Computed values

EtCp adsorbed on Ir(100) | rev-vdW-DF2 | shortest interfacial C–Ir bond, adsorbate C to surface Ir 2.14 Å | longest C-C bond length in the adsorbate 1.54 Å